We ran PBE+U on CrMg3O5 in P4/nmm, no. 129 and found that its volume is 11.5 Å³/atom.